First-principles data

r2SCAN+rVV10 predicts that a polar o-phase (Pca21) HfO2 (001) film with 6 layers of metal ions and vacuum on both sides (polar c axis, 2 HF adsorbed on each surface per 26 Å² cell, surfaces labeled by the as-cut polarization) (remark: not checked against measurements; the film left that phase as it relaxed, and what it became depends on the search) has a mean M–(μ_2-F) bond distance on the face with negative bound charge of 2.14 Å, a mean Bader charge qB of fluorine with 2 cation neighbours at the negatively polarised face of -0.78 e, a mean M–(μ_3-O) bond distance on the face with negative bound charge of 2.06 Å, a mean Bader charge qB of oxygen with 3 cation neighbours at the negatively polarised face of -1.28 e, a mean metal–OH distance for OH bonded to 2 metal atoms at the negative polar face of 2.14 Å and a mean q_Bader of OH bound to 2 cations (P− surface) of -0.65 e.
r2SCAN+rVV10 predicts that a polar o-phase (Pca21) ZrO2 (001) film with 6 layers of metal ions and vacuum on both sides (polar axis along c, 1×2 cell, F⁻ adsorption on the positive face and F-for-O substitution on the negative face, 3 of each per 53 Å² cell) (remark: not checked against measurements) has a mean M–(μ_2-F) bond distance on the face with negative bound charge of 2.17 Å, a mean Bader charge qB of fluorine with 2 cation neighbours at the negatively polarised face of -0.76 e, a mean M–(μ_2-O) bond distance on the face with negative bound charge of 1.98 Å, a mean Bader charge qB of oxygen with 2 cation neighbours at the negatively polarised face of -1.23 e, a mean M–(μ_3-O) bond distance on the face with negative bound charge of 2.16 Å and a mean Bader charge qB of oxygen with 3 cation neighbours at the negatively polarised face of -1.33 e.
r2SCAN+rVV10 gives a free-standing (111) film of 5 cation layers cut from polar orthorhombic (Pca21) Hf0.5Zr0.5O2 (polar axis c, Hf and Zr in alternate planes, with 1 × (F⁻ added on the positive face and O replaced by F on the negative face) per 45 Å² cell) (remark: not checked against measurements) a mean M–(μ_2-F) bond distance on the face with negative bound charge of 2.17 Å, a mean Bader charge qB of fluorine with 2 cation neighbours at the negatively polarised face of -0.78 e, a mean M–(μ_2-O) bond distance on the face with negative bound charge of 1.99 Å, a mean Bader charge qB of oxygen with 2 cation neighbours at the negatively polarised face of -1.26 e, a mean M–(μ_3-O) bond distance on the face with negative bound charge of 2.15 Å and a mean Bader charge qB of oxygen with 3 cation neighbours at the negatively polarised face of -1.33 e.